{"compound": "monoclinic BaSrAs", "space_group": "P2₁/m", "method": "r2SCAN+rVV10", "remark": "elastically unstable", "density [g/cm³]": 3.43}
{"compound": "monoclinic NaPdZr₂F₁₁", "space_group": "C2/m", "method": "r2SCAN", "density [g/cm³]": 3.85}
{"compound": "YMg3Ag", "space_group": "P21/m", "method": "r2SCAN", "density [g/cm³]": 3.83}
{"compound": "ZrCo3", "space_group": "R-3m", "method": "r2SCAN", "density [g/cm³]": 8.33}
{"compound": "monoclinic BaV₂MoO₈", "space_group": "C2/m", "method": "r2SCAN+U", "density [g/cm³]": 3.98}
{"compound": "monoclinic Bi₅V₂O₁₂", "space_group": "C2", "method": "r2SCAN+U", "density [g/cm³]": 8.26}
{"compound": "orthorhombic chromium dioxide (CrO₂)", "space_group": "Pnma", "method": "r2SCAN+U", "density [g/cm³]": 4.47, "measured": "CrO2 (P42/mnm): density = 4.9 g/cm³"}
{"compound": "LaAg5Se4", "space_group": "Immm", "method": "r2SCAN", "remark": "elastically unstable", "density [g/cm³]": 6.76}
{"compound": "SrZnTeO5", "space_group": "C2/c", "method": "r2SCAN", "remark": "elastically unstable", "density [g/cm³]": 5.52}
{"compound": "K3ReH6", "space_group": "Fm-3m", "method": "r2SCAN", "density [g/cm³]": 3.30}
{"compound": "tetragonal MgPd₆Sb", "space_group": "P4/mmm", "method": "r2SCAN", "density [g/cm³]": 10.4}
{"compound": "tetragonal AlAmO₃", "space_group": "I4/mcm", "method": "r2SCAN", "density [g/cm³]": 10}
{"compound": "hexagonal W₃Se₂S₄", "space_group": "P6̄m2", "method": "r2SCAN+rVV10", "density [g/cm³]": 7.93}
{"compound": "rhombohedral AgAu₆Sn₈", "space_group": "R3̄", "method": "r2SCAN", "density [g/cm³]": 10.3}
{"compound": "tetragonal potassium hexabromotellurate", "method": "r2SCAN+rVV10", "density [g/cm³]": 3.85}
{"compound": "hexagonal Sm₂Co₇B₃", "space_group": "P6/mmm", "method": "r2SCAN", "density [g/cm³]": 8.78}
{"compound": "tetragonal La₂Bi₂OS₄F", "space_group": "P4̄m2", "method": "r2SCAN", "density [g/cm³]": 6.46}
{"compound": "tetragonal BaMg₂Sn₂", "space_group": "P4/nmm", "method": "r2SCAN", "density [g/cm³]": 4.81}
{"compound": "tetragonal CuZn₆Ga", "space_group": "P4/mmm", "method": "r2SCAN", "remark": "elastically unstable", "density [g/cm³]": 7.71}
{"compound": "cubic HfCo₄Ag", "space_group": "F4̄3m", "method": "r2SCAN", "density [g/cm³]": 10.9}
{"compound": "orthorhombic Ag₂CuAuO₄", "space_group": "Immm", "method": "r2SCAN+rVV10", "remark": "elastically unstable", "density [g/cm³]": 8.04}
{"compound": "rhombohedral Sr₂CaTeO₆", "space_group": "R3̄", "method": "r2SCAN", "density [g/cm³]": 5.22}
{"compound": "NiSn2F6", "space_group": "C2/c", "method": "r2SCAN+U", "remark": "elastically unstable", "density [g/cm³]": 4.74}
{"compound": "γ-lead orthovanadate", "method": "r2SCAN", "density [g/cm³]": 7.49}
{"compound": "orthorhombic La₃TiO₆", "space_group": "Cmc2₁", "method": "r2SCAN+U", "density [g/cm³]": 5.76}
{"compound": "orthorhombic silver sulfide bromide (Ag₃SBr)", "space_group": "Cmcm", "method": "r2SCAN", "density [g/cm³]": 6.42}
{"compound": "orthorhombic AgGe₂TeSe₂", "space_group": "Cmc2₁", "method": "r2SCAN+rVV10", "density [g/cm³]": 5.67}
{"compound": "USb2", "space_group": "P4/nmm", "method": "r2SCAN+rVV10", "density [g/cm³]": 9.71, "measured": "density = 10.04 g/cm³ (tetragonal)"}
{"compound": "orthorhombic lead(II) oxide (PbO)", "space_group": "Aem2", "method": "r2SCAN+rVV10", "density [g/cm³]": 9.91, "measured": "PbO (red, tetragonal (litharge), P4/nmm): density = 9.35 g/cm³ (303 K, X-ray)"}
{"compound": "La4InC", "space_group": "Cmcm", "method": "r2SCAN", "remark": "elastically unstable", "density [g/cm³]": 6.14}
{"compound": "La8ZnAl2", "space_group": "Immm", "method": "r2SCAN", "density [g/cm³]": 5.98}
{"compound": "hexagonal UAuGe", "space_group": "P6₃/mmc", "method": "r2SCAN", "density [g/cm³]": 12.7}